Calculated properties

Q: What does r2SCAN give for ZnRhScY in F4̄3m?
A: The first-neighbor distance r(Sc–Rh) is 2.93 Å and the first-neighbor distance r(Y–Zn) is 2.93 Å.